crystal  case  method  remark  quadrupole coupling C_Q of ¹⁷O [MHz]
amorphous InGaZnO4  O atom (bonded to 2 In, 1 Ga and 1 Zn at 1.89 to 2.36 Å), defect-free, quenched sample 6  r2SCAN with semicore states  such values missed their lab check; a learned potential made the glass  3.30
Ga-Zn-O in the amorphous phase (Ga:Zn at. ratio 1:2)  O atom (bonded to 1 Ga and 2 Zn; to 1 Ga and 3 Zn without the defect; 2.96 Å from the defect) at an O vacancy holding one H (charge +1; as H on metal; the missing O was bonded to 4 Zn; nearest metals Zn at 1.8 Å, Zn at 2.0 Å, Zn at 2.5 Å, Zn at 3.0 Å and Ga at 3.0 Å)  LAK on r2SCAN geometries  such values missed their lab check; a learned potential made the glass  3.69
amorphous oxide with a metal composition of In:Ga:Zn = 4:2:3  O atom (bonded to 1 In, 1 Ga and 2 Zn; 2.50 Å from the defect) at interstitial H (charge -1; as a hydroxyl; nearest metals In at 2.3 Å, Zn at 2.5 Å, In at 2.6 Å, Zn at 2.8 Å and In at 2.9 Å)  HSE06 on r2SCAN geometries  such values missed their lab check; a learned potential made the glass; metals trap two of the electrons, and in HSE06 such forms are almost never as stable as charge +1; includes a lasting rearrangement of the glass  -3.04
amorphous In-Ga-Zn oxide (In:Ga:Zn = 3:1:2)  O atom (bonded to 1 Ga and 3 Zn; 3.49 Å from the defect) at interstitial H (charge -1; as H on metal; nearest metals Zn at 1.7 Å, In at 2.0 Å, Ga at 2.9 Å, Zn at 2.9 Å and Zn at 3.2 Å)  HSE06 on r2SCAN geometries  such values missed their lab check; a learned potential made the glass; usually not the lowest form at this charge; the sign means little, as η is near 1  -3.45